| crystal | space group | case | method | remark | result |
|---|---|---|---|---|---|
| InNbP2I2 | P2/m, monoclinic | - | PBE+D3(BJ) | doubtful | average DOS within approximately ±0.2 eV of the Fermi level 0.533 states/eV per atom |
| CdZnTe2 | R-3m | - | TPSS | - | average DOS within approximately ±0.2 eV of the Fermi level 0.442 states/eV per atom; ⟨v_F⟩ 5.194 10⁵ m/s |
| CuAl | Pm-3m, cubic | - | PBE | - | average DOS within approximately ±0.2 eV of the Fermi level 0.345 states/eV per atom; ⟨v_F⟩ 8.955 10⁵ m/s |
| titanium carbide | P6_3mc, hexagonal | - | LDA | - | average DOS within approximately ±0.2 eV of the Fermi level 0.125 states/eV per atom |
| C3Ge3Si4 | Imm2, orthorhombic | - | r²SCAN | - | average DOS within approximately ±0.2 eV of the Fermi level 0.179 states/eV per atom |
| ZrRuSi | P-62m, hexagonal | - | PBE | - | average DOS within approximately ±0.2 eV of the Fermi level 0.438 states/eV per atom |
| Ni2Al | P-3m1, trigonal | - | r²SCAN+rVV10 | - | average DOS within approximately ±0.2 eV of the Fermi level 0.563 states/eV per atom |
| LiRhSc2 | Fm-3m, cubic | - | r²SCAN | - | average DOS within approximately ±0.2 eV of the Fermi level 0.605 states/eV per atom; ⟨v_F⟩ 4.130 10⁵ m/s |
| CoFe2Ni | Cmmm, orthorhombic | - | PBE | - | average DOS within approximately ±0.2 eV of the Fermi level 0.915 states/eV per atom; ⟨v_F⟩ 2.914 10⁵ m/s; near-E_F spin polarization -59.52 %; highest spin moment of any atom 2.611 μ_B; direction-averaged Drude plasma frequency 5.792 eV; direction-averaged ρλ 7.728 10⁻¹⁶ Ω m² |
| B2 MgAg | - | - | r²SCAN+rVV10 | - | average DOS within approximately ±0.2 eV of the Fermi level 0.266 states/eV per atom; ⟨v_F⟩ 13.29 10⁵ m/s; direction-averaged Drude plasma frequency 8.657 eV; direction-averaged ρλ 9.229 10⁻¹⁶ Ω m² |
| half-Heusler LuAuSn | - | +0.8% strain applied along the [001] axis | PBE | - | average DOS within approximately ±0.2 eV of the Fermi level 0.080 states/eV per atom; E(ε) − E(0) 0.429 meV atom⁻¹; uniaxial stress (+ tensile, − compressive) 0.702 GPa |
| PdNiSi2 | Pmn21 | on the lattice of PdNiGe2 | PBEsol | - | average DOS within approximately ±0.2 eV of the Fermi level 0.318 states/eV per atom |
| hexagonal hafnium diboride | - | - | WC | - | average DOS within approximately ±0.2 eV of the Fermi level 0.096 states/eV per atom |
| bcc antimony | - | - | revPBE | - | average DOS within approximately ±0.2 eV of the Fermi level 0.637 states/eV per atom; ⟨v_F⟩ 13.89 10⁵ m/s |
| TaPtTe4 | P2/m | - | r²SCAN+rVV10 | - | average DOS within approximately ±0.2 eV of the Fermi level 0.565 states/eV per atom |
| Ca2CuSbO4 | P4/mmm | at 20 GPa | LDA | - | average DOS within approximately ±0.2 eV of the Fermi level 0.164 states/eV per atom |
| K2ZrMoO6 | P4/mmm | at 8 GPa | SCAN | - | average DOS within approximately ±0.2 eV of the Fermi level 0.108 states/eV per atom |
| RhCo | P3m1 | -2.4% biaxial strain in the (0001) plane | PBEsol | - | average DOS within approximately ±0.2 eV of the Fermi level 1.190 states/eV per atom; ⟨v_F⟩ 3.200 10⁵ m/s; near-E_F spin polarization -9.95 %; highest spin moment of any atom 1.612 μ_B; E(ε) − E(0) 26.90 meV atom⁻¹; avg. in-plane stress (+ = tension) -15.56 GPa |
| HfWO4 | P4/mmm, tetragonal | - | PBE | - | average DOS within approximately ±0.2 eV of the Fermi level 0.672 states/eV per atom |
| AgGaOS | Pmm2, orthorhombic | biaxially strained by -3.6% in the (010) plane | r²SCAN+D3(BJ) | - | average DOS within approximately ±0.2 eV of the Fermi level 0.084 states/eV per atom |
| NbMo | Pm-3m, cubic | - | LDA | - | average DOS within approximately ±0.2 eV of the Fermi level 0.569 states/eV per atom; ⟨v_F⟩ 8.759 10⁵ m/s; total energy with respect to the Cmm2 structure -59.13 meV atom⁻¹ |
| rutile WO2 | P42/mnm | - | PBEsol | doubtful | average DOS within approximately ±0.2 eV of the Fermi level 0.266 states/eV per atom |
| CoNiGeSi | Pm | - | PBE | - | average DOS within approximately ±0.2 eV of the Fermi level 0.361 states/eV per atom |
| Li2AuSn | F-43m | +2.4% biaxial strain in the (111) plane, other dimensions held | revTPSS | - | average DOS within approximately ±0.2 eV of the Fermi level 0.262 states/eV per atom; ⟨v_F⟩ 10.27 10⁵ m/s |
| Mn3PdFe3 | R3, rhombohedral | - | LDA | doubtful | average DOS within approximately ±0.2 eV of the Fermi level 1.372 states/eV per atom |
| Pd3Ni3Cd2N2 | P4mm, tetragonal | - | r²SCAN | - | average DOS within approximately ±0.2 eV of the Fermi level 0.560 states/eV per atom |
| HfTiNb2C2N2 | P3m1, trigonal | +2% strain applied along the [11-20] axis | PBEsol | - | average DOS within approximately ±0.2 eV of the Fermi level 0.226 states/eV per atom |
| Au | I4/mmm | - | WC+SOC | - | average DOS within approximately ±0.2 eV of the Fermi level 0.299 states/eV per atom; ⟨v_F⟩ 13.11 10⁵ m/s |
| Ge4Si3C | Cm, monoclinic | - | r²SCAN | - | average DOS within approximately ±0.2 eV of the Fermi level 0.090 states/eV per atom |
| CrMnSe2 | Imm2, orthorhombic | - | LDA | - | average DOS within approximately ±0.2 eV of the Fermi level 0.677 states/eV per atom; near-E_F spin polarization 6.17 %; highest spin moment of any atom 3.693 μ_B |
| TaNbAsP | Pmm2, orthorhombic | - | revTPSS | doubtful | average DOS within approximately ±0.2 eV of the Fermi level 0.104 states/eV per atom |
| CSi3 | P-3m1 | - | r²SCAN | - | average DOS within approximately ±0.2 eV of the Fermi level 0.184 states/eV per atom |